DFT results

formula & system & theory & remark & monolayer thickness (from the uncoated surface's top atom to the molecules', not counting H) [Å] \\
\hline
bare tetragonal SrTiO3(001), SrO-ended & ordered monolayer of the thiol C18H38S (R-SH → RS* + H*, R = octadecyl, H* on a surface anion), 3.3 molecules per nm², 1 per cell & rev-vdW-DF2 & this kind of calculation missed its lab check & 15.8 \\
clean rutile TiO2(110) & ordered monolayer of the phosphonic acid C11H23O3P (R-PO(OH)2 → RPO3H* + H*, R = undec-10-enyl, H* on a surface anion), 3.49 molecules per nm², 2 per cell & rev-vdW-DF2 & this kind of calculation missed its lab check; sensitive to the slab's thickness; protons moved, so the layer isn't quite the equation's product & 10.6 \\
clean rutile SnO2(110) & ordered monolayer of C6H6O (R-OH → RO* + H*, R = phenyl, H* on a surface anion), 3.11 molecules per nm², 2 per cell & rev-vdW-DF2 & this kind of calculation missed its lab check; sensitive to the slab's thickness & 3.4 \\
clean Co(0001) & ordered monolayer of the alkyne C8H6 (R-C≡CH → RCC* + ½ H2, R = phenyl), 4.76 molecules per nm², 2 per cell & rev-vdW-DF2 & this kind of calculation missed its lab check & 5.8 \\
unmodified GaN (10-10) surface & ordered monolayer of the phosphonic acid C12H11O3P (R-PO(OH)2 → RPO3H* + H*, R = biphenyl-4-yl, H* on a surface anion), 2.43 molecules per nm², 2 per cell & rev-vdW-DF2 & this kind of calculation missed its lab check; protons moved, so the layer isn't quite the equation's product & 7.7 \\
H–Si(110) (one H on each surface Si) & ordered monolayer of the alkyne C20H38 (Si-H* + R-C≡CH → Si-CH=CHR*, R = octadecyl), 3.19 molecules per nm², 2 per cell & rev-vdW-DF2 & this kind of calculation missed its lab check & 15.5 \\
bare AlN(10-10) & ordered monolayer of the phosphonic acid C18H39O3P (R-PO(OH)2 → RPO3H* + H*, R = octadecyl, H* on a surface anion), 2.59 molecules per nm², 2 per cell & rev-vdW-DF2 & this kind of calculation missed its lab check; protons moved, so the layer isn't quite the equation's product & 13.5 \\